Computed values

Task: estimate the LAK on r²SCAN geometries result for a Ga atom (bonded to 4 O at 1.80 to 1.89 Å) in non-crystalline InGaZnO4 formed by cooling at 270 kelvin per picosecond (quenched structure 6, no defects) (remark: such values missed their lab check; a learned potential made the glass).
Answer: gallium-71 quadrupolar coupling C_Q 20.9 MHz

Q: What does transition-state theory on optB88-vdW//r²SCAN+rVV10 give for the reaction SiMe(NMe2)3 → SiC7H21N3(H)* (in which the surface's O-H bond parts, with what it took from the surface in brackets; SiMe(NMe2)3 = tris(dimethylamino)(methyl)silane) on amorphous SiO2 with 4.1 OH per 100 Å² of surface (1.45 nm² supercell, gas pressure 10 Pa) (remark: r2SCAN+rVV10 missed its lab check on sticking probabilities; one patch of a glass that a learned potential made; the reference surface relaxed to a lower form; the slab has a lower form)?
A: The log10 of the reverse rate constant in s⁻¹ at 250 °C is 9.2.